tetragonal Zn2Co4Cs2O7 (space group P42/mnm) was studied in PBE+U, where its maximum spin magnetic moment on a single atom equals 2.650 μB.